r2SCAN+rVV10 gives a top Hf atom (originally bonded to 6 O) carrying 3 Me2amd (the surface has 3 H on its O atoms; Me2amd = N,N'-dimethylacetamidinate) on bare (-111) surface of monoclinic HfO2 (simulation cell with a 1.31 nm² cross-section parallel to the surface) (remark: a state may be metastable; crowded by its periodic images) a Bader charge of the Hf atom of 2.67 e, a total Bader charge of the ligands of -1.95 e, an outward displacement of the Hf atom of 1.65 Å, a length of the Hf atom's shortest bond to the surface of 2.00 Å and a number of the Hf atom's remaining bonds to the surface of 3.
r2SCAN+rVV10 gives a top Hf atom (originally bonded to 5 F and 1 O) carrying 2 C2H5 (the surface has 2 F fewer) on amorphous HfO2 with 6.7 F per nm² (1.19 nm² cell) (remark: a state may be metastable; one patch of a glass that a learned potential made; the surface is metastable, as it has a lower form) a Bader charge of the Hf atom of 2.58 e, a total Bader charge of the ligands of -1.06 e, an outward displacement of the Hf atom of -0.08 Å, a length of the Hf atom's shortest bond to the surface of 1.96 Å and a number of the Hf atom's remaining bonds to the surface of 4.
r2SCAN+rVV10 gives a top Hf atom (originally bonded to 6 F) carrying 2 NH3 on HfF4(100) slab (simulation cell with a 1.52 nm² cross-section parallel to the surface) a Bader charge of the Hf atom of 2.87 e, a total Bader charge of the ligands of 0.26 e, an outward displacement of the Hf atom of 0.19 Å, a length of the Hf atom's shortest bond to the surface of 2.09 Å and a number of the Hf atom's remaining bonds to the surface of 5.